Computed values

Q: What does DFT (r2SCAN) give for Ga1 P1 S2 Se2 in P1?
A: The r2SCAN gap without the coupling is 2.08 eV.

Task: estimate the r2SCAN+U shifted to the HSE06 gap result for Co1 O5 Zn4 in P3m1.
Answer: refractive index at 589 nm (across c) 2.13 and refractive index at 589 nm (along c) 2.11

Task: estimate the r2SCAN+rVV10 shifted to the HSE06 gap result for C10H8MnO6 in C2/c.
Answer: refractive index at 589 nm (along b) 1.62, refractive index at 589 nm (at 17° from c) 1.78 and refractive index at 589 nm (at 25° from a) 1.97

Q: What does DFT (r2SCAN) give for Al1 Pt5 Sb1 in P4/mmm?
A: The electrons per atom (filled shells, Sb 5p) is 3.3 and the band centre from the Fermi level (filled shells, Sb 5p) is -4.76 eV.

Task: estimate the DFT (r2SCAN) result for Ag1 In1 Zn6 in Pmm2.
Answer: resistivity times mean free path along worst axis 13.5 ×10⁻¹⁶ Ω m²

Q: What does DFT (r2SCAN) give for Au1 La6 Ru2 in C2/m?
A: The mean Bader basin volume (La) is 26.6 Å³, the mean Bader basin volume (Ru) is 27.0 Å³ and the mean Bader basin volume (Au) is 39.6 Å³.

Q: What does DFT (r2SCAN) give for Ca2Cu4AgGe3 in P-4m2?
A: The unscreened plasma energy of free electrons is 4.95 eV, the least unscreened plasma energy over polarisations is 3.85 eV, the lowest plasmon is 13.47 eV, the plasmonic quality −ε1/ε2 at 633 nm is 0.84, the sunlight absorbed by an opaque piece is 36 % and the daylight through a 10 nm film is 42 %.

Task: estimate the hybrid DFT (HSE06) result for Au3 Co4 O12 Y1 in Im-3.
Answer: calculated least direct gap 2.83 eV and calculated band gap with spin-orbit coupling 2.80 eV

Task: estimate the r2SCAN+rVV10 shifted to the HSE06 gap result for Li1 O2 Pb1 Rb1 in C2/m.
Answer: onset of direct absorption at 1 per μm 3.60 eV, calculated onset above band gap 0.25 eV, onset of direct absorption at 10 per μm 3.93 eV, direct absorption at 589 nm 0.00 per μm and efficiency of an ideal solar cell 0.5 μm thick by direct absorption 0.8 %

Task: estimate the r2SCAN + SOC result for O7 P2 Sb1 in P21/c.
Answer: valence spin splitting 0.00 meV, valence spin splitting coefficient α 0.00 eV Å, conduction spin splitting 0.00 meV and conduction spin splitting coefficient α 0.00 eV Å

Q: What does DFT (r2SCAN) give for Cu5AgAu4 in Pmmm?
A: The field gradient Vzz (Ag) is -2.44 ×10²¹ V/m² and the field gradient's asymmetry (Ag) is 0.04.

Q: What does hybrid DFT (HSE06) give for Ac1 Ce1 Rb2 Te4 in P2/m?
A: The calculated least direct gap is 2.40 eV.

Q: What does DFT (r2SCAN) give for 121Sb Mössbauer spectroscopy of Co1 O24 P6 Sb3 in P1?
A: The mean isomer shift against InSb is 10.04 mm/s.

Task: estimate the hybrid DFT (HSE06) result for C12H24Ca2CoN6O24 in P-1.
Answer: sizes of the largest moments within atomic spheres (Co) 2.65 μB

Task: estimate the DFT (r2SCAN) result for Ca1 O6 Se2 in P21/c.
Answer: nearest neighbours (Se–O) 1.62 Å and nearest neighbours (Ca–O) 2.28 Å

Q: What does DFT (r2SCAN) give for Ru2 Sc7 Te2 in Imm2?
A: The electrons per atom (filled shells, Sc 3d) is 1.8, the band centre from the Fermi level (filled shells, Sc 3d) is -1.75 eV, the electrons per atom (filled shells, Ru 4d) is 7.6, the band centre from the Fermi level (filled shells, Ru 4d) is -2.15 eV, the electrons per atom (filled shells, Te 5s) is 1.7 and the band centre from the Fermi level (filled shells, Te 5s) is -12.46 eV.

Q: What does DFT (r2SCAN) give for Ca2 Ir1 Sr1 in Pnma?
A: The interband ε2 (3 eV) is 8.6 and the interband ε2 (5 eV) is 3.1.

Q: What does r2SCAN+rVV10 give for C2 F9 N2 Na2 O3 S2 Sb5 in P-1?
A: The mean electron effective mass is 4.40 electron masses.

Q: What does r2SCAN+rVV10 give for Ba1 Si2 Sr2 Zn2 in R-3m?
A: The absorption of a small sphere in water (400 to 700 nm) is 20 μm²/μm³ and the absorption of a small sphere in water (700 to 1350 nm) is 6.4 μm²/μm³.

Task: estimate the hybrid DFT (HSE06) result for PdPtAgSb in F-43m.
Answer: calculated band gap 0.00 eV

Q: What does r2SCAN+rVV10 give for Br6 Gd1 Rb3 in C2?
A: The other spins edge below the valence band top is 0.00 eV and the other spins edge above the conduction band bottom is 1.10 eV.

Q: What does DFT (r2SCAN) give for Al1 Sc1 Si1 in Cmcm?
A: The states at the Fermi level is 0.30 per eV per atom.

Task: estimate the DFT (r2SCAN) result for CaHfNi2 in P4/mmm.
Answer: nearest neighbours (Hf–Ni) 2.64 Å and nearest neighbours (Ca–Ni) 3.10 Å

Q: What does r2SCAN shifted to the HSE06 gap give for K3 O6 Pa1 Sr2 in C2/m?
A: The refractive index at long wavelengths is 1.76, the electronic permittivity is 3.08, the refractive index at 589 nm is 1.78, the birefringence at long wavelengths is 0.044, the birefringence at 589 nm is 0.047 and the Abbe number is 44.

Q: What does DFT (r2SCAN) give for Bi1 In9 Mg2 in P4/mmm?
A: The reflectance (450 nm) is 89 %, the reflectance (550 nm) is 89 %, the reflectance (633 nm) is 88 % and the reflectance (650 nm) is 88 %.

Task: estimate the r2SCAN+rVV10 result for K3 Pu1 S6 U2 in C2/m.
Answer: magnetisation 0.40 T and spin polarisation at Fermi level 100 %

Task: estimate the r2SCAN+rVV10 result for Cs5 O1 Sb1 in Immm.
Answer: energy above hull 14 meV/atom, cohesive energy 2.19 eV/atom, density 4.57 g/cm³ and formation energy with spin-orbit coupling -0.830 eV/atom

Task: estimate the DFT (r2SCAN) result for C1 S1 Ti1 Zr1 in P63mc.
Answer: resistivity times mean free path along worst axis 48.0 ×10⁻¹⁶ Ω m²

Task: estimate the DFT (r2SCAN) result for Ca7 N2 Si3 in P2/m.
Answer: electrons per atom (filled shells, Si 3p) 3.8, band centre from the Fermi level (filled shells, Si 3p) -1.52 eV, electrons per atom (filled shells, N 2p) 4.9 and band centre from the Fermi level (filled shells, N 2p) -1.92 eV

Task: estimate the DFT (r2SCAN) result for Ag1 Cu3 in C2/m.
Answer: mean interband ε2 from 800 to 2500 nm 1.7

Q: What does DFT (r2SCAN) give for Cu6 Mg1 Zr2 in P6/mmm?
A: The mean Bader charge (Mg) is 1.57 e, the mean Bader charge (Zr) is 1.30 e and the mean Bader charge (Cu) is -0.70 e.

Q: What does DFT (r2SCAN) give for Cu2 Fe1 Pd3 in Cmmm?
A: The resistivity times mean free path along worst axis is 19.0 ×10⁻¹⁶ Ω m² and the spin polarisation of current is 76 %.